DFT results

formula & symmetry & method & result \\
\hline
hexagonal As1 Cu1 Sr1 & P63/mmc, #194 & r²SCAN & ρ 5.61 g/cm^3; energy relative to competing phases -83 meV per atom; cohesive energy Ec 3.80 eV/atom \\
CaLaO(BO3) & R32 & r²SCAN & ρ 4.49 g/cm^3; cohesive energy Ec 6.67 eV/atom \\